{"compound": "Ga3AlP2Sb2", "space_group": "R3m", "system": "-1.2% uniaxial strain along [11-20]", "method": "DFT-PBEsol", "remark": "without LO-TO splitting", "top optical phonon [cm⁻¹]": 428}